Calculated properties

Task: estimate the BEEF-vdW result for hexagonal graphite (carbon) (+3.6% [11-20]/[0001] shear strain) (remark: doubtful: it relaxed to a cell whose proportions differ from the given one's by over 8%).
Answer: E<sub>strained</sub> − E<sub>unstrained</sub> 0.068 meV atom⁻¹ and shearing stress 0.061 GPa

Q: What does TM give for CsRbLa<sub>2</sub>O<sub>4</sub> (space group #187) (under biaxial strain of -1.5% in the (0001) plane)?
A: The E<sub>strained</sub> − E<sub>unstrained</sub> is 5.836 meV atom⁻¹ and the mean in-plane stress σ<sub>∥</sub> (positive = tensile) is -2.911 GPa.